Computed values

## In5Pt6B2 (#189)
r2SCAN results
Drude plasma energy ħΩ_p: 4.28 eV
Fermi-surface rms average of v_F: 7.43 ×10⁵ m/s
ρλ: 21.6 ×10⁻¹⁶ Ω m²
minimum plasma energy ħω_p: 4.06 eV
max. plasma freq.: 4.39 eV
electrical resistivity times electron mean free path (ρ·λ) for transport along the best axis: 20.5 ×10⁻¹⁶ Ω m²